First-principles data

Within r²SCAN+rVV10, a top Hf atom (originally bonded to already come out onto the surface, 6.3 Å from its site, and has 6 F) carrying 1 acnac (the surface has 1 F fewer; acnac = 4-iminopent-2-en-2-olate) on fluorine-terminated m-HfO<sub>2</sub>(-111) with a F surface density of 18.3 nm⁻² (restructured surface, 1.31 nm² supercell) (remark: the surface has many rebuilt forms, and lower ones may exist; the surface is metastable, as it has a lower form) is found to have a Bader atomic charge of Hf of 2.80 e, a net Bader charge of all ligands of -0.45 e, an outward displacement of the Hf atom of -0.55 Å, a shortest bond distance from the Hf atom to the surface of 2.12 Å and a number of surface bonds retained by the Hf atom of 4.

A top Hf atom (originally bonded to already come out onto the surface, 6.3 Å from its site, and has 6 F) carrying 4 acac (the surface has 4 F fewer) on fluorine-terminated m-HfO<sub>2</sub>(-111) with a F surface density of 18.3 nm⁻² (restructured surface, 1.31 nm² supercell) was studied in r²SCAN+rVV10 (remark: a state may be metastable; crowded by its periodic images; the surface has many rebuilt forms, and lower ones may exist; the surface is metastable, as it has a lower form), where its Bader atomic charge of Hf equals 2.85 e, its net Bader charge of all ligands equals -2.53 e, its outward displacement of the Hf atom equals 0.02 Å, its shortest bond distance from the Hf atom to the surface equals 2.14 Å and its number of surface bonds retained by the Hf atom equals 2.